Computed values

| Formula | Symmetry | Case | Method | Remark | Result |
|---|---|---|---|---|---|
| gaseous AlH(NHMe) | - | name: hydrido(methylamido)aluminium | binary-encounter-Bethe (BEB) theory on G0W0 levels//ωB97X-D3(BJ) | this method missed its lab check | peak total electron-impact ionization cross section 9.69 Å² |
| free-standing (101) slab of tetragonal (P42/nmc) HfO2 with 8 cation layers | - | 4 O removed from each face of the 45 Å² slab cell with 2 F added for each one, indexed using cell edges of 3.6, 3.6 and 5.2 Å | r2SCAN+rVV10 | not checked against measurements; it may have no barrier to the lower form; only metastable | surface stress along the cell's 7.13 Å edge (positive if tensile) -0.23 N/m; surface stress perpendicular to the cell's 7.13 Å edge (positive if tensile) -0.88 N/m |
| MgAl2O4 spinel | Fd-3m | interstitial Co, with the pure elements as reservoirs | r2SCAN with HSE06 band edges | a lower state may be missing; not checked against measurements | formation energy with Fermi level in mid gap 4.71 eV; most stable charge with Fermi level in mid gap 2 e |
| β-Si3N4(0001) (6.0 NH2/nm², 6.0 NH/nm²) | - | Si atom (in C2H10N3Si; bonded to H and 2 N, and to N of the surface) of the adsorbed product of the step N-SiH(NMe2)2* + N2H4 → N-SiH(NMe2)(NHNH2)* + HNMe2 (earlier: SiH(NMe2)3 binds at N-H and loses NMe2 as HNMe2), at a coverage of 0.67/nm² | r2SCAN on r2SCAN+rVV10 geometries | the product may have lower forms | Bader charge of Si (ground state) 2.98 e; Bader charge of Si (with the core hole, counting its charge) 2.76 e; adsorbate's gain of Bader electrons with the core hole (which overstates the charge transfer) 0.32 |